{"compound": "Co substituting for Al at the Σ5 (210)[001] symmetric tilt grain boundary in L12 Al3Sc", "system": "substituting for Al 1.3 Å from the boundary plane, one solute atom per 1.12 nm²", "method": "r²SCAN", "remark": "not checked against measurements", "E_seg vs. substitutional solute in bulk Al3Sc (E_seg < 0: segregation favored) [eV]": -0.46}